Sc₂NiGa (P4/mmm, no. 123)
functional: PBEsol
DOS near E_F (about ±0.2 eV): 0.603 states/eV per atom
mean Fermi velocity ⟨v_F⟩: 3.718 10⁵ m/s
Poisson's ratio (Voigt–Reuss–Hill average): 0.304
longitudinal sound speed in the polycrystalline material: 5.445 km s⁻¹
polycrystalline transverse sound velocity: 2.887 km s⁻¹
Debye characteristic temperature from elastic data: 375.4 K

CuAgS₃ (C2, no. 5)
functional: PBEsol
DOS near E_F (about ±0.2 eV): 0.593 states/eV per atom

Sb (Im-3m, no. 229), P = 1 GPa
functional: vdW-DF
DOS near E_F (about ±0.2 eV): 0.694 states/eV per atom
mean Fermi velocity ⟨v_F⟩: 12.95 10⁵ m/s

TiIr (Pm-3m)
functional: r²SCAN+rVV10
DOS near E_F (about ±0.2 eV): 1.695 states/eV per atom

V₅Nb₃ (P4/mmm, no. 123)
functional: TPSS
DOS near E_F (about ±0.2 eV): 1.609 states/eV per atom

CrV₂NbN₄ (I-4m2, no. 119)
functional: r²SCAN
DOS near E_F (about ±0.2 eV): 0.641 states/eV per atom
electron spin polarization in an energy window around E_F: 63.94 %
largest local magnetic moment (spin contribution): 2.878 μB

Fe₄Co₄PtNi (Amm2, no. 38), P = 5 GPa
functional: r²SCAN
DOS near E_F (about ±0.2 eV): 0.709 states/eV per atom
electron spin polarization in an energy window around E_F: -67.07 %
largest local magnetic moment (spin contribution): 2.945 μB

Ba₃Sr₅Mg (Imm2, no. 44), (010) plane strained biaxially by +1.5%
functional: r²SCAN
DOS near E_F (about ±0.2 eV): 1.073 states/eV per atom
energy difference ΔE with respect to the unstrained lattice: 1.285 meV atom⁻¹
average in-plane normal stress (+ tensile, − compressive): 0.267 GPa

Hg₂SnS₂Te (I4/mmm, no. 139)
functional: EV93
DOS near E_F (about ±0.2 eV): 0.249 states/eV per atom

NbSnTe₄, sheet
functional: r²SCAN
DOS near E_F (about ±0.2 eV): 0.555 states/eV per atom

ZrV₂Se₆ (P-31m, no. 162)
functional: r²SCAN+D3(BJ)
DOS near E_F (about ±0.2 eV): 0.563 states/eV per atom
electron spin polarization in an energy window around E_F: 80.23 %
largest local magnetic moment (spin contribution): 1.418 μB

PdPtAuZn (I4/mmm)
functional: LDA
DOS near E_F (about ±0.2 eV): 0.334 states/eV per atom

TaRhAuZn (I-4m2, no. 119)
functional: SCAN
DOS near E_F (about ±0.2 eV): 0.938 states/eV per atom
mean Fermi velocity ⟨v_F⟩: 2.389 10⁵ m/s

TiMoAs (P-62m, no. 189)
functional: r²SCAN
DOS near E_F (about ±0.2 eV): 0.369 states/eV per atom

Y₃Ir (Cmcm, no. 63)
functional: PBEsol
remark: doubtful: the average over energy may be far from the value at the Fermi level itself, and can even change the other way
DOS near E_F (about ±0.2 eV): 1.196 states/eV per atom

Fe₅Si (P-3m1, no. 164), (0001) plane strained biaxially by +1%
functional: LDA
DOS near E_F (about ±0.2 eV): 1.000 states/eV per atom
electron spin polarization in an energy window around E_F: 6.08 %
largest local magnetic moment (spin contribution): 2.284 μB

CsTmO₂ (R-3m, no. 166)
functional: AM05+U
DOS near E_F (about ±0.2 eV): 1.067 states/eV per atom
mean Fermi velocity ⟨v_F⟩: 0.625 10⁵ m/s
electron spin polarization in an energy window around E_F: -100 %
largest local magnetic moment (spin contribution): 1.820 μB

InBi2 (P6/mmm), +1.6% uniaxial strain along [1-100]
functional: PBEsol
DOS near E_F (about ±0.2 eV): 0.501 states/eV per atom
mean Fermi velocity ⟨v_F⟩: 10.32 10⁵ m/s
axial stress under uniaxial loading (tensile positive): -0.020 GPa

Ba₄Pt₂AuZn (P-6m2, no. 187)
functional: HSE06
DOS near E_F (about ±0.2 eV): 0.552 states/eV per atom

MoCo₅PtAl (Amm2, no. 38)
functional: LDA
DOS near E_F (about ±0.2 eV): 1.260 states/eV per atom
electron spin polarization in an energy window around E_F: -5.44 %
largest local magnetic moment (spin contribution): 0.612 μB

Ta₂Se₃ (P2₁/m, no. 11), +0.5% [100] uniaxial strain
functional: PBEsol
DOS near E_F (about ±0.2 eV): 0.376 states/eV per atom
energy difference ΔE with respect to the unstrained lattice: 0.160 meV atom⁻¹
axial stress under uniaxial loading (tensile positive): 0.580 GPa

epsilon-Ag3Sn (Pmmn), +2% biaxial strain in the (100) plane
functional: HSE06
remark: doubtful
DOS near E_F (about ±0.2 eV): 0.251 states/eV per atom
energy difference ΔE with respect to the unstrained lattice: 5.758 meV atom⁻¹

TiAu₆In (C2/m, no. 12)
functional: r²SCAN
DOS near E_F (about ±0.2 eV): 0.322 states/eV per atom

U₂Ta (P6/mmm, no. 191)
functional: OFR2
DOS near E_F (about ±0.2 eV): 1.446 states/eV per atom
mean Fermi velocity ⟨v_F⟩: 2.226 10⁵ m/s